Computed values

TASK on r²SCAN geometries run on AlP (space group F-43m) doped with 3.8×10²⁰ cm⁻³ C occupying 1.56% of the Al sublattice, neutral dopants on a regular lattice, r2SCAN cell of the dopant-free crystal, SOC off (remark: not checked against measurements) finished: projection of the CBM state onto C = 2.1 %, spin splitting at the bottom of the conduction band (E_minority − E_majority) = 0.031 eV